[PBE0@PBE] In2GaAlAs3P (Cm), (010) surface, 6.2 Å film: VBM depth below vacuum = 5.85 eV
[DFT-HSE06] AsP, neutral arsenic antisite on the phosphorus site (As_P) (site 3 of 3) in a sheet, 36-atom cell: VBM depth below vacuum = 4.86 eV
[r2SCAN+D3(BJ)] InGaSSe (P63mc), sheet, 1 layer (remark: doubtful): VBM depth below vacuum = 6.11 eV
[DFT-PBE] BeZn4Se5 (I-4m2), (100) surface, 4.0 Å film: VBM depth below vacuum = 5.76 eV
[PBE+D3(BJ)] hafnium zirconium selenide (HfZrSe4) (#11), sheet, 1 layer: VBM depth below vacuum = 5.48 eV
[DFT-PBE] indium gallium phosphide (InGa2P3) (#44), (0 1 0)-oriented surface, 17.7 Å film: VBM depth below vacuum = 5.11 eV
[DFT-PBE] indium gallium antimonide (In2GaSb3) (#119), (1 0 0)-oriented surface, 6.9 Å film: VBM depth below vacuum = 4.55 eV
[RPBE] rhombohedral Bi2Se3 (#166), sheet, 1 layer: VBM depth below vacuum = 5.85 eV